Computed values

1. indium gallium phosphide InGa6P7 (Imm2), +2.4% biaxial strain in (001), no Poisson relaxation: PBEsol (remark: doubtful) static dielectric constant 13.8
2. magnesium sulfide MgS2 (Pnnm): PBEsol static dielectric constant 9.0
3. Rb2In2SiGe3O12 (P1), at the lattice parameters of K2In2SiGe3O12: PBEsol static dielectric constant 8.3
4. K3F2Br (Immm), under uniaxial strain of +3% in the [100] direction: SG4 static dielectric constant 6.7
5. Ca2BiSbO6 (R-3), at 2 GPa: r2SCAN static dielectric constant 22.4
6. Y3Se2SF3 (R32): PBEsol static dielectric constant 17.8
7. sodium lithium actinium phosphide NaLi2AcP2 (P-3m1): r²SCAN+D3(BJ) static dielectric constant 21.0
8. Fr2PdH6 (Fm-3m): r2SCAN static dielectric constant 5.7
9. Ag2B2SeTe3 (C2), (001) plane strained biaxially by +3%: PBEsol (remark: doubtful) static dielectric constant 13.0
10. Mg4SeTe3 (I-42m), -1.6% biaxial strain in the (001) plane: PBEsol static dielectric constant 7.8
11. lanthanum yttrium scandium sulfide La3YSc4S12 (Pm): PBEsol static dielectric constant 22.8
12. PbMg4SeTe4 (I4/mmm), P = 6 GPa: r2SCAN (remark: doubtful) static dielectric constant 23.4
13. cesium palladium platinum selenide Cs2Pd2PtSe4 (Fmmm), +1.5% biaxial strain in (010), no Poisson relaxation: r2SCAN static dielectric constant 9.7
14. Li3WO3F3 (R3): r2SCAN static dielectric constant 10.0
15. SrCaZrPbO6 (R3): r2SCAN static dielectric constant 21.6
16. lithium lanthanum lutetium telluride Li2LaLuTe4 (P2/m): r2SCAN static dielectric constant 24.4